Task: estimate the RPBE ΔSCF on r²SCAN+rVV10 geometries result for a surface Pd atom (bonded to 9 Pd, and to N of the adsorbate; 0.2 Å above the adsorbate-free surface's top heavy atom) beside reacted NF3 (split into F2N (on Pd) and F (on Pd)) on Pd(111) (clean surface) (surface coverage 0.95 nm⁻²) (remark: its lab check passed, but had no case like this; other products may be lower).
Answer: Pd 3d5/2 binding energy (referenced to the Fermi level, calibrated to one measured line) 336.10 eV and ΔEB(Pd 3d5/2) relative to the substrate line 1.01 eV